DFT results

We ran HSE06 on interstitial Al in diamond cubic Si (space group Fd-3m) (net spin 1 μB at charge +2 and 0 μB at charge +1) and found that its ε(+2/+1) − E$_{v}$ is 0.20 eV and its E$_{c}$ − ε(+2/+1) is 0.94 eV. As measured, Si (Fd-3m) has a defect level above the valence band of 0.17 eV (for Al, interstitial Al, double donor, second donor level (+/++)).
When rock salt GaN with Mg on 12.5% of the cation sites and Hf on 12.5% of the cation sites (stress-free, one quasi-random Ga36Mg6Hf6N48 cell) is calculated with LDA (remark: the same calculation in r2SCAN+rVV10 missed its lab check), the ΔE vs. wurtzite (B4) is 471.8 meV per formula unit.
When the reaction N-H* + MoOF4 → N-MoOF3* + HF at a full inhibitor layer of acetic acid (bound by AcOH + NH2* → C2H3O2* + NH3; 4.3 per nm²) on amorphous Si3N4 with 4.3 NH2 and 4.3 NH per nm² (1.16 nm² cell, gas at 10 Pa) is calculated with transition-state theory on rev-vdW-DF2//r2SCAN+rVV10 (remark: not checked against measurements; a structure isn't fully relaxed; from a constrained structure, not a true saddle; its edge-sharing tetrahedra may be unusually reactive; one patch of a glass that a learned potential made; the slab has a lower form; with estimated vibrations), the log10 of the site-normalised net rate (s⁻¹) at 250 °C, parallel reactions not considered is -2.1, the log10 of the site-normalised net rate (s⁻¹) at 400 °C, parallel reactions not considered is -1.4 and the log10 of the site-normalised net rate (s⁻¹) at 550 °C, parallel reactions not considered is -0.9.
When a freestanding [110]-oriented nanowire, 0.47 nm in diameter, of MoSi$_{2}$ (space group I4/mmm, #139) (Mo$_{2}$Si$_{4}$ per period, 6 atoms in total) is calculated with PBEsol on rescaled r2SCAN geometries (remark: partly reconstructed from the ideal cut; functionals differ widely on its moments; its moments gain little, and may vanish with more k-points), the maximum magnetic moment per atomic site is 0.00 Bohr magnetons.
We ran HSE06 on r2SCAN geometries on a Zn atom (neighbours O at 1.96, 2.03 and 2.08 Å; H at 1.68 Å; nearest metal Zn at 2.81 Å; 1.68 Å from the defect) at an O vacancy holding two H (charge +2; as one H on metal and a hydroxyl; the missing O was bonded to 4 Zn; nearest metals Zn at 2.1 Å, Zn at 2.2 Å, Zn at 2.3 Å, Zn at 2.8 Å and Zn at 3.7 Å) in amorphous oxide of Ga and Zn in the atomic ratio 1:5 (remark: such values missed their lab check; a learned potential made the glass; the sign means little, as η is near 1) and found that its nuclear quadrupole coupling constant C_Q of ⁶⁷Zn is -13.7 MHz and its asymmetry η$_{Q}$ of the quadrupole coupling tensor is 0.88.
We ran rev-vdW-DF2 on N,N'-dimethylacetamidinate on CoSi(100) with mixed Co–Si termination (1.56 nm² cell, Me-amd: N,N'-dimethylacetamidinate) and found that its work function at an adsorbate density of 0.6 nm⁻² is 3.95 eV, its average net Bader charge on each adsorbate at 0.6 nm^-2 is -0.64 e, its work function at an adsorbate density of 1.3 nm⁻² is 3.39 eV, its average net Bader charge on each adsorbate at 1.3 nm^-2 is -0.67 e, its work function at an adsorbate density of 1.9 nm⁻² is 2.98 eV and its average net Bader charge on each adsorbate at 1.9 nm^-2 is -0.70 e.
When the gas-phase reaction NbF4(NCO) → NbF4 + NCO is calculated with a collision-limit estimate on CCSD(T)//PBE0-D3(BJ) (remark: not checked against measurements), the log₁₀ of the upper-bound high-pressure-limit rate coefficient in s⁻¹ at 200 °C is -22.1, the log₁₀ of the upper-bound high-pressure-limit rate coefficient in s⁻¹ at 300 °C is -14.9 and the log₁₀ of the upper-bound high-pressure-limit rate coefficient in s⁻¹ at 400 °C is -9.9.
When a free-standing (111) film of 3 cation layers cut from polar orthorhombic (Pca21) Hf0.5Zr0.5O2 (polar axis c, Hf and Zr in alternate planes, with 4 H2O taken up on each face per 45 Å² cell) is calculated with r2SCAN+rVV10 (remark: not checked against measurements; includes the effect of the field from its faces' net charge), the slab energy in excess of the bulk crystal and free H$_{2}$O at 0 K, divided by the total area of both surfaces is -0.243 J m-2 and the ΔE vs. bulk m-phase (P21/c) and free H$_{2}$O at 0 K is -76.1 meV per cation.
When an I atom (bonded to Si; one of 3 alike) of intact adsorbed SiI4 on clean NiAl(110) (surface coverage 1.08 nm⁻²) is calculated with RPBE ΔSCF on r2SCAN+rVV10 geometries (remark: not checked against measurements; at best metastable, as a reacted form is lower), the ΔE$_{B}$(I 3d5/2) relative to Si-bonded I in SiI$_{4}$ gas with the surface's pre-adsorption work function added is -1.84 eV.
We ran dielectric-dependent range-separated hybrid r2SCAN on Ti adatom (on Se face) on free-standing Janus 2H-WSSe monolayer (remark: a charge is only barely stable) and found that its most positive stable charge state is 2 e and its lowest thermodynamically stable charge state is -1 e.
We ran rev-vdW-DF2 on O in place of one Al atom 5.4 Å below the Al-terminated Al3Ti(110) surface (O relaxes off the site) and found that its O height above the topmost atoms of the clean surface is -3.85 Å, its O displacement from the ideal lattice site is 2.13 Å, its nearest-neighbor O–Al distance is 1.90 Å, its nearest-neighbor O–Ti distance is 1.93 Å, its Bader charge of the oxygen atom is -1.74 e and its maximum displacement of the host atoms is 0.19 Å.
We ran PBE0-D3(BJ) on gaseous SnMe(OMe)3 and found that its dipole moment is 0.27 D, its highest occupied molecular orbital eigenvalue, ε$_{HOMO}$ is -7.64 eV, its theoretical energy difference between the LUMO and the HOMO is 6.84 eV, its ZPE correction to the electronic energy is 422.6 kJ mol⁻¹, its molar entropy under standard conditions of pressure, 298 K is 488 J/(mol K) and its harmonic IR peak position of the most intense band is 1125 1/cm.
We ran PBE0-D3(BJ) on gaseous GeCl2(PH3) and found that its dipole moment is 4.60 D, its highest occupied molecular orbital eigenvalue, ε$_{HOMO}$ is -7.28 eV, its theoretical energy difference between the LUMO and the HOMO is 5.82 eV, its ZPE correction to the electronic energy is 75.9 kJ mol⁻¹, its molar entropy under standard conditions of pressure, 298 K is 373 J/(mol K) and its harmonic IR peak position of the most intense band is 963 1/cm.
We ran PBE0-D3(BJ) on gaseous [VEt4]2 (remark: a ground state's spin is unsure; a species has a lower, rearranged form) and found that its minimum V-C distance from the central atom to a ligand is 2.011 Å, its maximum centre–ligand V–C bond distance is 2.024 Å, its IAO partial charge of the central V atom is 1.28 e, its Bader partial charge on the V centre is 1.69 e and its interatomic distance between the two central atoms is 4.804 Å.
We ran optB88-vdW//rev-vdW-DF2 on Cu(111) with adsorbed SiI (remark: the same calculation in rev-vdW-DF2 missed its lab check) and found that its energy of formation from SiH$_{4}$(g), HI(g) and H$_{2}$(g) is -1.05 eV.
When polar orthorhombic (Pca21) ZrO$_{2}$ with Sc on 6.25% of the cation sites and compensating vacancies on 1.56% of the O sites (film constrained in plane to the (111) net of the polar phase, biaxially strained by 0%, own lowest-energy orientation, alloy modeled by one Zr$_{30}$Sc$_{2}$O$_{63}$ SQS) is calculated with HSE06 on r2SCAN+rVV10 geometries (remark: not checked against measurements), the highest occupied level relative to that of the polar Pca2_1 film, aligned at the anions is 0.00 eV and the ΔE$_{CBM}$ vs polar Pca21 film (anion alignment) is 0.00 eV.